First-principles data

GaP [F-43m], recoiling Ga atom, bonded to 4 P, 144-atom cell at 0 K, kicked about 3° off [-1-1-1], 68° from pointing at a bonded neighbour, on a line that passes 2.1 Å from the P atom 4.0 Å ahead, one trajectory after a recoil of 9.95 eV by RPBE on r2SCAN geometries (remark: not checked against measurements) → maximum potential energy along the trajectory relative to the perfect crystal 8.02 eV
Sb2Te3, recoiling Te atom, tetradymite structure, bonded to 3 Sb, 140-atom cell at 0 K, at r2SCAN+rVV10's lattice, kicked along [0.68 -1 0.32 0.05], 28° from pointing at a bonded neighbour, on a line that passes 1.2 Å from the Te atom 4.1 Å ahead, one trajectory after a recoil of 18.8 eV by PBEsol on r2SCAN geometries (remark: not checked against measurements) → maximum potential energy along the trajectory relative to the perfect crystal 10.59 eV
InGaZnO4, recoiling O atom, layered, Ga/Zn-ordered structure, axes b < a < c, bonded to 2 Ga and 2 Zn, 182-atom cell at 0 K, kicked along [1 -0.3 -0.75], 42° from pointing at a bonded neighbour, on a line that passes 0.3 Å from the O atom 2.6 Å ahead, one trajectory after a recoil of 24.8 eV by r2SCAN (remark: not checked against measurements; may be off, as a trajectory didn't conserve energy well; may depend on the k-points and the cell's size) → maximum potential energy along the trajectory relative to the perfect crystal 16.39 eV
BN [F-43m], recoiling N atom, bonded to 4 B, 184-atom cell at 0 K, kicked along [-0.08 -1 -0.75], 33° from pointing at a bonded neighbour, on a line that passes 0.4 Å from the N atom 2.5 Å ahead, one trajectory after a recoil of 32.6 eV by HSE06 on r2SCAN geometries (remark: not checked against measurements) → maximum potential energy along the trajectory relative to the perfect crystal 26.45 eV